DFT (r2SCAN) predicts that LaCoAl in C2/m has an electrons per atom (filled shells, La 5d) of 2.4, a band centre from the Fermi level (filled shells, La 5d) of -2.24 eV, an electrons per atom (filled shells, La 4f) of 0.3, a band centre from the Fermi level (filled shells, La 4f) of -1.27 eV, an electrons per atom (filled shells, Co 3d) of 8.0 and a band centre from the Fermi level (filled shells, Co 3d) of -1.55 eV.